First-principles data

## InNi2Te in Pbcm, orthorhombic
r²SCAN results
unscreened plasma energy of free electrons: 4.02 eV
least unscreened plasma energy over polarisations: 3.69 eV
lowest plasmon: 15.19 eV
plasmonic quality −ε1/ε2 at 633 nm: 0.20
sunlight absorbed by an opaque piece: 39 %
daylight through a 10 nm film: 28 %